DFT results

monoclinic Ag2HgSnSe2Te2 (space group C2, no. 5) was studied in PET-OMat-S (machine-learned potential) (remark: without LO-TO splitting), where its highest optical phonon frequency at Γ equals 200 cm^-1.
Within DFT (PBEsol), triclinic Cu2HPSe4 (space group P1, no. 1) (on the lattice of Cu2HPS4) is found to have a calculated energy band gap of 0.6 eV.
Mg2SnGeP4 (space group I-4) was studied in DFT (PBEsol), where its K_0 equals 65 GPa.
orthorhombic Ta3Pt4Cu (space group Pmmm, no. 47) (on the lattice of Ta3Ru4Cu) was studied in DFT (r2SCAN), where its mean density of states in a window of roughly ±0.2 eV centred on E_F equals 0.665 states/eV per atom.
Rb2SnBr2I2 (space group I4/mmm) (on the lattice of Rb2GeBr2I2) was studied in DFT (r2SCAN), where its calculated energy band gap equals 0.8 eV.
Within vdW-DF2, kesterite Cu2HgSnSe4 is found to have a reflectance at 589 nm of 34.38 %, a refractive index at 589 nm of 2.964, an optical extinction coefficient at a wavelength of 589 nm of 1.534, a refractive index at 193 nm of 1.951 and an optical extinction coefficient at a wavelength of 193 nm of 2.048.
Within DFT (r2SCAN), NiRu7 (space group P-6m2) (-1.5% biaxial strain in the (10-10) plane, other dimensions held) is found to have a mean nearest-neighbour distance of 2.577 Å, a min. Ru–1NN distance of 2.561 Å and a largest Ru–ligand distance in the first coordination shell of 2.768 Å.
Within r2SCAN+rVV10, monoclinic Ti10TaNb (space group C2/m, no. 12) is found to have a mean density of states in a window of roughly ±0.4 eV centred on E_F of 1.442 states/eV per atom.